BiSb$_3$Se$_2$Te$_4$ in No. 8, sheet, 2-layer stack by revPBE+D3(BJ) -> theoretical minimum direct band gap 0.523 eV
Ga$_3$PAs$_2$ in No. 44 by DFT (LDA) -> theoretical minimum direct band gap 0.356 eV
BiSbSeTe$_2$ in No. 8, (010)-oriented surface, film 4.2 angstroms in thickness by DFT-PBEsol -> theoretical minimum direct band gap 1.154 eV
ordered CdSe$_{0.4}$Te$_{0.6}$ in No. 8, (010)-oriented surface, film 4.6 angstroms in thickness by DFT-HSE06 -> theoretical minimum direct band gap 2.705 eV